Sr$_2$Rh$_3$PdGe$_4$ (P$\bar{4}$m2, No. 115); r²SCAN; plasma frequency: 3.81 eV; rms Fermi velocity: 3.63 ×10⁵ m/s; resistivity times mean free path: 13.5 ×10⁻¹⁶ Ω m²; lowest plasma frequency: 2.11 eV; highest plasma frequency: 4.42 eV; resistivity times mean free path along best axis: 10.2 ×10⁻¹⁶ Ω m²